According to WC, Y8CoAgAu in Cm has a theoretical band gap Eg of 0.00 eV.

At the PET-OMat-S (machine-learned potential) level, Au3Sn in Cmcm, #63 (remark: doubtful: it relaxed to a cell whose proportions differ from the given one's by over 8%) shows a formation energy from the elements of -0.07 eV/atom.